CF3COOH on amorphous HfO2 with 6.7 OH/nm² (coverage 0.84 per nm², intact) was studied in HSE06-D3//r²SCAN+rVV10 (remark: not checked against measurements; one small patch, and a learned potential made the glass; at best metastable, as a reacted form is lower in r2SCAN+rVV10; a bond of the surface opens), where its ΔE_ads (negative means binding) equals -1.24 eV.
Within DFT (r2SCAN), an O atom (bonded to 2 In and 1 Zn; 2.86 Å from the defect) at interstitial H (charge -1; as a hydroxyl; nearest metals In at 2.6 Å, Zn at 2.6 Å, In at 2.7 Å, Zn at 2.7 Å and In at 2.8 Å) in amorphous phase of In-Ga-Zn-O with 5:1:6 cation stoichiometry (remark: such values missed their lab check; a learned potential made the glass; the structure isn't a minimum in HSE06; it may ionize in a larger cell; metals trap two of the electrons, and in HSE06 such forms are almost never as stable as charge +1) is found to have a C_Q (e²qQ/h) of ¹⁷O of 4.62 MHz and a ηQ of 0.31.